{"compound": "GaSb (gallium antimonide)", "space_group": "Cmcm", "method": "WC", "calculated band gap [eV]": 0.00, "observed": "GaSb (ZnS type, F-43m): band gap = 0.7 eV (298 K)"}
{"compound": "GaAlSTeSe", "space_group": "P1", "system": "-0.5% biaxial strain in the (100) plane", "method": "r2SCAN", "hole mass (harmonic mean over directions) [m_e]": 0.678, "median energy of the optical transitions [eV]": 5.514, "energy relative to the unstrained cell [meV/atom]": 0.400, "mean in-plane stress, positive in tension [GPa]": -0.406}